Computed values

* NbVAs2 in P21/m: r2SCAN cell volume per atom 17.2 Å^3/atom
* monoclinic Au3P3V2 in C2/m, No. 12: r²SCAN+rVV10 crystallographic density Dx 10.83 g/cm³, decomposition energy (negative if stable) 62 meV per atom, cohesive energy Ec 4.43 eV atom⁻¹, density of states at the Fermi level 0.25 per eV per atom
* tetragonal Ge2Mn2Sm in I4/mmm, No. 139: r2SCAN crystallographic density Dx 7.25 g/cm³, decomposition energy (negative if stable) -108 meV per atom, density of states at the Fermi level 0.47 per eV per atom
* tetragonal BaLaMn2O5 in P4/nmm, No. 129: r²SCAN+U maximum on-site magnetic moment 3.85 μ_B, magnetization 0.00 T, absolute spin polarisation at the Fermi level 0.00 %, lowest energy among non-FM spin configurations, referenced to FM -78 meV per magnetic atom
* MnCu4Sn in F-43m, (100) surface: r2SCAN vacuum work function 4.01 eV
* tetragonal Fe5Ga2MnN8 in P-42m, No. 111: r2SCAN enthalpy of formation -0.27 eV atom⁻¹
* triclinic Ag2CuO4Se in P-1, No. 2: r²SCAN+rVV10 enthalpy of formation -0.60 eV atom⁻¹
* rock-salt YN in Fm-3m: r2SCAN crystallographic density Dx 5.83 g/cm³, decomposition energy (negative if stable) -334 meV per atom, cohesive energy Ec 6.41 eV atom⁻¹ [measured: density = 5.887 g/cm³ (X-ray), cohesive energy = 1197 kJ/mol (heats of formation)]
* YCuZnAs2 in P3m1: r2SCAN magnetic moment 0.00 μB per atom
* Si3B10C in Cm: r²SCAN+rVV10 crystallographic density Dx 2.53 g/cm³, cohesive energy Ec 6.05 eV atom⁻¹
* tetragonal BaCr4O6 in P4/mmm, No. 123, (210) face: r2SCAN surface formation energy 1.20 J/m2
* triclinic Cr2RuS5 in P-1, No. 2: r²SCAN+rVV10 decomposition energy (negative if stable) 56 meV per atom